Calculated properties

non-crystalline Ga<sub>2</sub>O<sub>3</sub>, O atom (bonded to 3 Ga; 2.20 Å from the defect) at interstitial H (charge +1; as a hydroxyl; nearest metals Ga at 2.5 Å, Ga at 2.6 Å, Ga at 2.6 Å, Ga at 3.2 Å and Ga at 3.3 Å) by r²SCAN (remark: such values missed their lab check; a learned potential made the glass) -> quadrupole coupling C_Q of ¹⁷O 4.71 MHz, field-gradient asymmetry η 0.65
amorphous InGaZnO_x (In/Ga/Zn molar ratio 5/1/6), O atom (bonded to 4 In at 2.06 to 2.29 Å), defect-free, quenched sample 1 by LAK on r²SCAN geometries (remark: such values missed their lab check; a learned potential made the glass) -> quadrupole coupling C_Q of ¹⁷O 2.38 MHz
amorphous In-Ga-Zn oxide (In:Ga:Zn = 5:1:3), O atom (bonded to 3 In and 1 Zn; 3.63 Å from the defect) at an O vacancy (charge 0; the missing O was bonded to 2 In and 2 Zn; nearest metals Zn at 1.7 Å, Zn at 1.8 Å, In at 2.4 Å, In at 2.7 Å and Zn at 2.7 Å) by LAK on r²SCAN geometries (remark: such values missed their lab check; a learned potential made the glass) -> quadrupole coupling C_Q of ¹⁷O 1.36 MHz
amorphous In-Ga-Zn oxide (In:Ga:Zn = 2:2:1), O atom (bonded to 2 In and 1 Ga; 3.82 Å from the defect) at interstitial H (charge +1; as a hydroxyl; nearest metals Ga at 2.4 Å, In at 2.5 Å, Ga at 2.7 Å, Ga at 2.8 Å and In at 3.2 Å) by r²SCAN (remark: such values missed their lab check; a learned potential made the glass) -> quadrupole coupling C_Q of ¹⁷O 4.44 MHz, field-gradient asymmetry η 0.73
amorphous InGaZnO_x (In/Ga/Zn molar ratio 2/1/1), O atom (bonded to 4 In; 2.41 Å from the defect) at an O vacancy holding two H (charge +2; as one H on metal and a hydroxyl; the missing O was bonded to 3 In; nearest metals In at 1.9 Å, In at 2.1 Å, In at 2.3 Å, In at 3.1 Å and Ga at 3.3 Å) by HSE06 on r²SCAN geometries (remark: such values missed their lab check; a learned potential made the glass) -> quadrupole coupling C_Q of ¹⁷O -1.63 MHz
amorphous InGaZnO_x (In/Ga/Zn molar ratio 3/1/2), O atom (bonded to 2 In and 1 Ga; 3.73 Å from the defect) at an O vacancy (charge +2; the missing O was bonded to 3 In; nearest metals In at 2.1 Å, In at 2.2 Å, In at 2.6 Å, In at 2.7 Å and Zn at 3.6 Å) by r²SCAN (remark: such values missed their lab check; a learned potential made the glass) -> quadrupole coupling C_Q of ¹⁷O 4.82 MHz, field-gradient asymmetry η 0.04
amorphous indium-gallium oxide (1:5 In:Ga), O atom (bonded to 1 In and 2 Ga; to 2 In and 2 Ga without the defect; 2.20 Å from the defect) at an O vacancy holding one H (charge -1; as H on metal; the missing O was bonded to 1 In and 3 Ga; nearest metals Ga at 1.5 Å, Ga at 2.1 Å, Ga at 2.1 Å, In at 2.3 Å and In at 3.5 Å) by r²SCAN (remark: such values missed their lab check; a learned potential made the glass; metals trap two of the electrons, and in HSE06 such forms are almost never as stable as charge +1) -> quadrupole coupling C_Q of ¹⁷O 3.01 MHz, field-gradient asymmetry η 0.85
non-crystalline InGaZnO<sub>4</sub>, O atom (bonded to 1 In, 1 Ga and 1 Zn at 1.86 to 2.10 Å), defect-free, quenched sample 1 by r²SCAN (remark: such values missed their lab check; a learned potential made the glass) -> quadrupole coupling C_Q of ¹⁷O 4.30 MHz, field-gradient asymmetry η 0.49
amorphous indium-gallium oxide (1:1 In:Ga), O atom (bonded to 1 In and 2 Ga; 3.19 Å from the defect) at interstitial H (charge -1; as H on metal; nearest metals In at 1.8 Å, Ga at 2.1 Å, In at 2.3 Å, Ga at 3.3 Å and In at 3.4 Å) by r²SCAN (remark: such values missed their lab check; a learned potential made the glass; usually not the lowest form at this charge) -> quadrupole coupling C_Q of ¹⁷O 5.18 MHz, field-gradient asymmetry η 0.72
amorphous indium-gallium oxide (3:1 In:Ga), O atom (bonded to 4 In; to 3 In without the defect; 3.98 Å from the defect) at an O vacancy (charge +2; the missing O was bonded to 4 In; nearest metals In at 2.0 Å, In at 2.2 Å, In at 2.3 Å, In at 3.0 Å and Ga at 3.2 Å) by r²SCAN (remark: such values missed their lab check; a learned potential made the glass) -> quadrupole coupling C_Q of ¹⁷O 3.63 MHz, field-gradient asymmetry η 0.42
amorphous InGaZnO_x (In/Ga/Zn molar ratio 4/2/3), O atom (bonded to 1 In and 2 Ga; 3.76 Å from the defect) at interstitial H (charge -1; as H on metal; nearest metals Zn at 1.8 Å, In at 1.9 Å, Zn at 3.0 Å, Zn at 3.1 Å and In at 3.2 Å) by LAK on r²SCAN geometries (remark: such values missed their lab check; a learned potential made the glass; usually not the lowest form at this charge) -> quadrupole coupling C_Q of ¹⁷O 5.05 MHz
amorphous gallium-zinc oxide (1:1 Ga:Zn), O atom (bonded to 1 Ga and 2 Zn; 3.45 Å from the defect) at an O vacancy (charge +2; the missing O was bonded to 1 Ga and 3 Zn; nearest metals Ga at 2.5 Å, Zn at 2.6 Å, Zn at 2.7 Å, Zn at 2.8 Å and Ga at 3.6 Å) by HSE06 on r²SCAN geometries (remark: such values missed their lab check; a learned potential made the glass; includes a lasting rearrangement of the glass; the sign means little, as η is near 1) -> quadrupole coupling C_Q of ¹⁷O -4.01 MHz
amorphous InGaZnO_x (In/Ga/Zn molar ratio 2/1/2), O atom (bonded to 1 Ga and 3 Zn; 2.71 Å from the defect) at an O vacancy holding two H (charge +2; as one H on metal and a hydroxyl; the missing O was bonded to 1 In, 1 Ga and 2 Zn; nearest metals Zn at 1.8 Å, Zn at 2.0 Å, Ga at 2.2 Å, In at 2.9 Å and Zn at 3.3 Å) by r²SCAN (remark: such values missed their lab check; a learned potential made the glass) -> quadrupole coupling C_Q of ¹⁷O -3.72 MHz, field-gradient asymmetry η 0.57
amorphous InGaZnO_x (In/Ga/Zn molar ratio 4/1/1), O atom (bonded to 3 In and 1 Zn; 2.80 Å from the defect) at an O vacancy holding one H (charge +1; as H on metal; the missing O was bonded to 2 In, 1 Ga and 1 Zn; nearest metals In at 2.1 Å, Ga at 2.1 Å, In at 2.2 Å, Zn at 2.4 Å and Zn at 3.4 Å) by r²SCAN (remark: such values missed their lab check; a learned potential made the glass) -> quadrupole coupling C_Q of ¹⁷O -3.70 MHz, field-gradient asymmetry η 0.76
amorphous In-Ga oxide (In:Ga = 1:2), O atom (bonded to 2 In and 2 Ga; 3.15 Å from the defect) at interstitial H (charge +1; as a hydroxyl; nearest metals Ga at 2.4 Å, Ga at 2.5 Å, In at 2.6 Å, In at 2.9 Å and In at 3.1 Å) by HSE06 on r²SCAN geometries (remark: such values missed their lab check; a learned potential made the glass) -> quadrupole coupling C_Q of ¹⁷O -3.06 MHz
amorphous InGaZnO_x (In/Ga/Zn molar ratio 1/1/4), O atom (bonded to 1 Ga and 3 Zn at 1.82 to 2.13 Å), defect-free, quenched sample 3 by LAK on r²SCAN geometries (remark: such values missed their lab check; a learned potential made the glass; the sign means little, as η is near 1) -> quadrupole coupling C_Q of ¹⁷O -2.56 MHz
amorphous In-Ga-Zn oxide (In:Ga:Zn = 1:1:2), O atom (bonded to 1 In, 1 Ga and 2 Zn; 3.29 Å from the defect) at interstitial H (charge +1; as a hydroxyl; nearest metals Zn at 2.2 Å, Zn at 2.5 Å, In at 2.6 Å, In at 2.8 Å and In at 2.8 Å) by HSE06 on r²SCAN geometries (remark: such values missed their lab check; a learned potential made the glass) -> quadrupole coupling C_Q of ¹⁷O 3.48 MHz
amorphous InGaZnO_x (In/Ga/Zn molar ratio 1/2/1), O atom (bonded to 2 Ga and 1 Zn; 3.28 Å from the defect) at an O vacancy (charge +2; the missing O was bonded to 2 Ga and 1 Zn; nearest metals Zn at 2.2 Å, Ga at 2.3 Å, Ga at 2.3 Å, Ga at 3.0 Å and Ga at 3.2 Å) by LAK on r²SCAN geometries (remark: such values missed their lab check; a learned potential made the glass) -> quadrupole coupling C_Q of ¹⁷O 4.65 MHz
amorphous InGaZnO_x (In/Ga/Zn molar ratio 1/3/2), O atom (bonded to 2 Ga and 1 Zn at 1.83 to 2.00 Å), defect-free, quenched sample 4 by LAK on r²SCAN geometries (remark: such values missed their lab check; a learned potential made the glass) -> quadrupole coupling C_Q of ¹⁷O 5.24 MHz
amorphous gallium-zinc oxide (5:1 Ga:Zn), O atom (bonded to 3 Ga; to 4 Ga without the defect; 3.02 Å from the defect) at an O vacancy (charge +2; the missing O was bonded to 3 Ga; nearest metals Ga at 2.3 Å, Ga at 2.3 Å, Ga at 2.6 Å, Ga at 2.8 Å and Ga at 3.5 Å) by LAK on r²SCAN geometries (remark: such values missed their lab check; a learned potential made the glass) -> quadrupole coupling C_Q of ¹⁷O 3.22 MHz
amorphous indium-zinc oxide (1:2 In:Zn), O atom (bonded to 2 In and 2 Zn at 1.95 to 2.60 Å), defect-free, quenched sample 1 by r²SCAN with semicore states (remark: such values missed their lab check; a learned potential made the glass) -> quadrupole coupling C_Q of ¹⁷O -1.66 MHz
non-crystalline In<sub>2</sub>O<sub>3</sub>, O atom (bonded to 4 In at 2.17 to 2.38 Å), defect-free, quenched sample 3 by LAK on r²SCAN geometries (remark: such values missed their lab check; a learned potential made the glass) -> quadrupole coupling C_Q of ¹⁷O 2.20 MHz
amorphous In-Ga-Zn oxide (In:Ga:Zn = 10:1:1), O atom (bonded to 2 In and 1 Ga; 3.28 Å from the defect) at an O vacancy (charge 0; the missing O was bonded to 3 In; nearest metals In at 1.8 Å, In at 1.8 Å, In at 3.0 Å, In at 3.2 Å and In at 3.5 Å) by HSE06 on r²SCAN geometries (remark: such values missed their lab check; a learned potential made the glass) -> quadrupole coupling C_Q of ¹⁷O 5.01 MHz
amorphous gallium-zinc oxide (1:5 Ga:Zn), O atom (bonded to 1 Ga and 3 Zn at 1.88 to 2.11 Å), defect-free, quenched sample 1 by LAK on r²SCAN geometries (remark: such values missed their lab check; a learned potential made the glass; the sign means little, as η is near 1) -> quadrupole coupling C_Q of ¹⁷O -2.74 MHz
amorphous InGaZnO_x (In/Ga/Zn molar ratio 2/3/1), O atom (bonded to 3 Ga; 3.74 Å from the defect) at an O vacancy holding two H (charge 0; as two H on metals; the missing O was bonded to 2 In, 1 Ga and 1 Zn; nearest metals In at 1.8 Å, Ga at 2.1 Å, Zn at 2.4 Å, In at 2.4 Å and In at 3.4 Å) by LAK on r²SCAN geometries (remark: such values missed their lab check; a learned potential made the glass) -> quadrupole coupling C_Q of ¹⁷O 5.00 MHz
amorphous In-Ga-Zn oxide (In:Ga:Zn = 1:4:1), O atom (bonded to 1 In and 2 Ga at 1.84 to 2.46 Å), defect-free, quenched sample 1 by r²SCAN with semicore states (remark: such values missed their lab check; a learned potential made the glass) -> quadrupole coupling C_Q of ¹⁷O -3.49 MHz
amorphous indium-zinc oxide (1:5 In:Zn), O atom (bonded to 4 Zn; 2.64 Å from the defect) at an O vacancy (charge 0; the missing O was bonded to 1 In and 3 Zn; nearest metals Zn at 1.7 Å, Zn at 1.8 Å, Zn at 2.1 Å, In at 2.2 Å and Zn at 2.9 Å) by LAK on r²SCAN geometries (remark: such values missed their lab check; a learned potential made the glass; it may ionize in a larger cell) -> quadrupole coupling C_Q of ¹⁷O 2.82 MHz
amorphous In-Ga-Zn oxide (In:Ga:Zn = 1:3:6), O atom (bonded to 1 Ga and 3 Zn; 3.88 Å from the defect) at interstitial H (charge -1; as a hydroxyl; nearest metals Zn at 2.3 Å, Zn at 2.4 Å, Ga at 2.4 Å, Zn at 2.7 Å and Zn at 2.9 Å) by HSE06 on r²SCAN geometries (remark: such values missed their lab check; a learned potential made the glass; metals trap two of the electrons, and in HSE06 such forms are almost never as stable as charge +1; the sign means little, as η is near 1) -> quadrupole coupling C_Q of ¹⁷O -2.77 MHz